Computed values

Formula & Space group & System & Theory & Result \\
\hline
CdY$_{4}$S$_{2}$ & Cmcm & (023) slab & r²SCAN+rVV10 & E$_{surf}$ 1.2 J m⁻² \\
AlFeMn & Pnma & - & r2SCAN & volume per atom 13 Å³ per atom \\
Bi2W3O10(TeO3)2 & C2/c & - & r²SCAN+rVV10 & shear elastic modulus 47 GPa; Young's modulus (Y) 115 GPa \\
PdMoTi$_{2}$ & P4/mmm & (102) slab & r²SCAN+rVV10 & workfunction 4.4 eV \\